DFT results

According to r2SCAN+rVV10, BeCN2 (Cm) has an electron effective mass m_e* along the b direction of 0.60 m_0, a conduction-band effective mass at 8° from the c axis of 1.3 m_0 and a m_n* at 8° to the bc-plane normal of 4.9 m_0.